Simulation summary

* Sr2BiFeO6 in Fm-3m: r2SCAN+U density 6.68 g/cc, energy relative to the most stable decomposition products 32 meV/atom
* Ce2MgB6C3 in P6/mmm: r2SCAN meta-GGA density 5.15 g/cc, energy relative to the most stable decomposition products 12 meV/atom, E_coh per atom 6.29 eV per atom, DOS at the Fermi level 0.34 per eV per atom
* AgAuF5 in P-1: r2SCAN meta-GGA density 6.20 g/cc, energy relative to the most stable decomposition products -1 meV/atom, E_coh per atom 2.79 eV per atom
* HfMn2Si2 in Pbcm: r2SCAN meta-GGA density 8.26 g/cc, E_coh per atom 4.97 eV per atom, DOS at the Fermi level 0.59 per eV per atom
* BeSiN₂ in P3m1: r2SCAN meta-GGA density 3.22 g/cc, energy relative to the most stable decomposition products 176 meV/atom, E_coh per atom 5.73 eV per atom; vs expt.: BeSiN2 (wurtzite, P63mc): density = 3.24 g/cm³ (X-ray density)
* ThCaI₄ in P3m1: r2SCAN+rVV10 density 5.68 g/cc, energy relative to the most stable decomposition products 36 meV/atom, E_coh per atom 3.90 eV per atom
* ThI₂Cl₂ in I2₁2₁2₁: DFT (PBE) density 3.26 g/cc, energy relative to the most stable decomposition products 48 meV/atom, E_coh per atom 4.04 eV per atom
* CuCs₂Br₂Cl₂ in I4/mmm: r2SCAN+rVV10 density 4.23 g/cc, energy relative to the most stable decomposition products 24 meV/atom, E_coh per atom 3.15 eV per atom, DOS at the Fermi level 0.12 per eV per atom
* MgF₂ in R3̄m, without spin polarization: DFT (PBE) density 2.61 g/cc, E_coh per atom 4.69 eV per atom; vs expt.: MgF2 (P42/mnm): cohesive energy = 1471 kJ/mol (atomization energy of the solid, per formula unit); MgF2 (sellaite, rutile type, P42/mnm): density = 3.177 g/cm³ (291 K, X-ray diffraction)
* Ni₃MgH in Pm3̄m: r2SCAN meta-GGA density 6.88 g/cc, energy relative to the most stable decomposition products 47 meV/atom, E_coh per atom 3.71 eV per atom, DOS at the Fermi level 0.56 per eV per atom
* Lu2Co17 in P63/mmc: r2SCAN meta-GGA density 9.61 g/cc, energy relative to the most stable decomposition products -4 meV/atom, E_coh per atom 4.77 eV per atom, DOS at the Fermi level 0.85 per eV per atom; vs expt.: density = 9.29 g/cm³ (Th2Ni17 type, X-ray density)
* S₈O in Cmc2₁: r2SCAN+D4 density 1.93 g/cc, energy relative to the most stable decomposition products 68 meV/atom; vs expt.: S8O (Pca21): density = 2.13 g/cm³
* PHSF₂ in P2₁/c: r2SCAN+D4 density 2.08 g/cc, energy relative to the most stable decomposition products 13 meV/atom
* FeLiF₄ in C2: r2SCAN meta-GGA density 3.71 g/cc, energy relative to the most stable decomposition products 14 meV/atom, E_coh per atom 4.42 eV per atom
* Tl₂TeBr₆ in P4/mnc: DFT (PBE) density 5.18 g/cc, energy relative to the most stable decomposition products 13 meV/atom, E_coh per atom 2.26 eV per atom
* InSeI in P3m1: r2SCAN+rVV10 density 5.16 g/cc, E_coh per atom 2.89 eV per atom; vs expt.: InSeI (tetragonal, I41/a): density = 4.69 g/cm³ (experimental density, not X-ray)
* CsTlO2 in R-3m: r2SCAN+rVV10 density 8.52 g/cc, energy relative to the most stable decomposition products 5 meV/atom, E_coh per atom 3.35 eV per atom
* VBiO₄ in Cc: DFT (PBE) density 6.41 g/cc, energy relative to the most stable decomposition products 109 meV/atom, E_coh per atom 5.27 eV per atom; vs expt.: VBiO4 (pucherite, Pbcn): density = 6.57 g/cm³ (calculated from X-ray cell)
* RhCoGe in Pnma, without spin polarization: r2SCAN meta-GGA density 10.31 g/cc, E_coh per atom 4.83 eV per atom, DOS at the Fermi level 1.011 per eV per atom
* CuRhTiO4 in Imma: r2SCAN meta-GGA density 6.10 g/cc, E_coh per atom 5.42 eV per atom
* SbBrCl₂ in Pnma: r2SCAN+D4 density 3.66 g/cc, energy relative to the most stable decomposition products 2 meV/atom
* WSn₂O₅ in C2/m: r2SCAN meta-GGA density 6.22 g/cc, E_coh per atom 5.38 eV per atom
* Li₆O₅ in P31m: r2SCAN meta-GGA density 2.16 g/cc, energy relative to the most stable decomposition products 55 meV/atom, E_coh per atom 3.75 eV per atom
* AlCsGeO₄ in I4̄: DFT (PBE) density 3.75 g/cc, E_coh per atom 5.10 eV per atom
* Cs3TlMo2O8 in P-3m1: r2SCAN meta-GGA density 4.84 g/cc, energy relative to the most stable decomposition products 43 meV/atom, E_coh per atom 4.82 eV per atom
* PtK₂Br₄ in P4/mmm: r2SCAN+rVV10 density 4.33 g/cc, energy relative to the most stable decomposition products 36 meV/atom, E_coh per atom 3.25 eV per atom
* CuCaP in P6₃/mmc: r2SCAN+rVV10 density 4.11 g/cc, energy relative to the most stable decomposition products -125 meV/atom, E_coh per atom 4.30 eV per atom, DOS at the Fermi level 0.04 per eV per atom
* TiCu₂BaS₄ in Pma2: DFT (PBE) density 3.76 g/cc, energy relative to the most stable decomposition products -38 meV/atom, E_coh per atom 4.50 eV per atom
* FeV₄P₃ in P6₃22: DFT (PBE) density 5.99 g/cc, energy relative to the most stable decomposition products 146 meV/atom, E_coh per atom 5.32 eV per atom, DOS at the Fermi level 0.88 per eV per atom
* CoLaO₃ in Imma: r2SCAN+U density 7.12 g/cc, energy relative to the most stable decomposition products -27 meV/atom; vs expt.: CoLaO3 (R-3c): density = 7280 kg/m³, or 7.28 g/cm³ (298 K, theoretical density from lattice constants)
* CuZrB in Pmmm: r2SCAN meta-GGA density 7.03 g/cc, E_coh per atom 5.78 eV per atom, DOS at the Fermi level 0.495 per eV per atom
* MnLi₂KF₆ in P2/m: r2SCAN+U density 2.93 g/cc, energy relative to the most stable decomposition products 101 meV/atom